| Formula | Symmetry | Method | Remark | Result |
|---|---|---|---|---|
| cubic La-Mg-Ru compound La₅Mg₂Ru₃ | #199 | r2SCAN | - | incompressibility 56 GPa |
| tetragonal Mg-Pt-Bi compound MgPt₆Bi | #123 | r2SCAN | metallic, and in good metals electrons carry most of the heat | B/G ratio 3.28; vl 3.93 km/s; vt 1.83 km/s; Debye velocity 2.06 km/s; Debye temp. 242 K; minimum lattice thermal conductivity 0.66 W m⁻¹ K⁻¹ |
| NbCoRuGa | F-43m | r2SCAN | - | d ln μ/d ln V of the magnetic moment μ 1.40; bulk modulus 215 GPa |
| triclinic bismuth technetium oxide (Bi₆TcO₁₂) | #2 | r2SCAN | - | c-axis hole effective mass 1.7 m₀; mh* at 20° from [110] 36 m₀ |